| Formula | Space group | System | Theory | Remark | Result |
|---|---|---|---|---|---|
| monoclinic Ni4Mg3Si3 | Pm | cell parameters taken from Ni4Cd3Si3 | DFT (LDA) | - | average DOS within approximately ±0.2 eV of the Fermi level 0.272 states/eV per atom |
| TiSnS4 | - | sheet | DFT-PBE | - | average DOS within approximately ±0.2 eV of the Fermi level 0.134 states/eV per atom |
| hexagonal AgZn3 | P-6m2 | biaxially strained by +1.2% in the (0001) plane | DFT-r2SCAN | doubtful | average DOS within approximately ±0.2 eV of the Fermi level 0.209 states/eV per atom; mean Fermi velocity ⟨vF⟩ 12.11 10⁵ m/s; strain-induced change in total energy 2.552 meV/atom |
| cubic YPd3 | Pm-3m | cell parameters taken from YAl3 | DFT-r2SCAN | - | average DOS within approximately ±0.2 eV of the Fermi level 0.379 states/eV per atom; mean Fermi velocity ⟨vF⟩ 5.597 10⁵ m/s; Hill shear modulus 40.55 GPa; VRH Young's modulus 104.1 GPa; C11 125.1 GPa; C12 58.03 GPa |
| monoclinic Ti4CN3 | C2/m | biaxially strained by +2.25% in the (001) plane | DFT-r2SCAN | - | average DOS within approximately ±0.2 eV of the Fermi level 0.373 states/eV per atom; strain-induced change in total energy 17.74 meV/atom; mean in-plane stress (negative in compression) 12.81 GPa |
| cubic RbAgF3 | Pm-3m | uniaxial strain ε = +1% along [111] | WC | - | average DOS within approximately ±0.2 eV of the Fermi level 0.257 states/eV per atom |
| rock-salt ScBi | Fm-3m | +1% uniaxial strain along [111] | DFT-PBEsol | - | average DOS within approximately ±0.2 eV of the Fermi level 0.199 states/eV per atom; mean Fermi velocity ⟨vF⟩ 6.437 10⁵ m/s; strain-induced change in total energy 0.493 meV/atom; uniaxial normal stress (compression negative) 0.608 GPa |
| cubic Na3Hg | Fm-3m | - | LDA+SOC | - | average DOS within approximately ±0.2 eV of the Fermi level 0.405 states/eV per atom; mean Fermi velocity ⟨vF⟩ 7.724 10⁵ m/s |
| trigonal WAlN2 | P3m1 | +2.4% (0001) biaxial strain, out-of-plane dimension fixed | DFT-PBE | - | average DOS within approximately ±0.2 eV of the Fermi level 0.717 states/eV per atom; mean Fermi velocity ⟨vF⟩ 2.338 10⁵ m/s |
| trigonal MoReS3Se | P3m1 | biaxially strained by -0.5% in the (0001) plane | optB88-vdW | - | average DOS within approximately ±0.2 eV of the Fermi level 0.391 states/eV per atom |
| hexagonal close-packed osmium | - | uniaxial strain ε = -2% along [11-20] | DFT (LDA) | - | average DOS within approximately ±0.2 eV of the Fermi level 0.566 states/eV per atom; mean Fermi velocity ⟨vF⟩ 8.161 10⁵ m/s; strain-induced change in total energy 12.92 meV/atom; uniaxial normal stress (compression negative) -15.23 GPa |
| trigonal Pb4C3Ge | P3m1 | - | rVV10 | - | average DOS within approximately ±0.2 eV of the Fermi level 0.326 states/eV per atom |
| monoclinic TaHfSe4 | P2/m | - | optB88-vdW | - | average DOS within approximately ±0.2 eV of the Fermi level 0.359 states/eV per atom |
| Pb2SrIrO6 | Fm-3m | at 12 GPa | DFT-PBE | - | average DOS within approximately ±0.2 eV of the Fermi level 0.535 states/eV per atom |
| tetragonal NbMoRu6 | P4/mmm | - | rev-vdW-DF2 | - | average DOS within approximately ±0.2 eV of the Fermi level 1.047 states/eV per atom |
| orthorhombic Pb3GeSn2 | Imm2 | +4.5% (010) biaxial strain, out-of-plane dimension fixed | DFT-PBE | - | average DOS within approximately ±0.2 eV of the Fermi level 0.260 states/eV per atom; strain-induced change in total energy 32.59 meV/atom; mean in-plane stress (negative in compression) 2.675 GPa |